Simulation summary

crystal	space group	method	highest phonon frequency ω_max [cm^-1]
AgBC4N4 (silver tetracyanoborate)	P-43m	r²SCAN	2321